Calculated properties

When Re_4/ML-WS2 (ML = monolayer) (unreacted with the surface) is calculated with rev-vdW-DF2 (remark: the same calculation in r2SCAN+rVV10 missed its lab check; rests on an intact structure that is metastable against reacting with the surface), the relative energy of the upright or heaped isomer with respect to the flat-lying isomer is -1.09 eV.
When gaseous W(CO)5(py) (name: pentacarbonyl(pyridine)tungsten) is calculated with ωB97X-D3(BJ), the largest ∠C–W–N is 180 degrees.